Simulation summary

zinc-blende AlP (F-43m) | strained cells' levels (r2SCAN, without spin-orbit coupling) | conduction-band deformation potential 3.8 eV
intermetallic CaAgZn (C2/m) | time-dependent r2SCAN | energy loss at the strongest EEL peak by time-dependent density functional theory 11.7 eV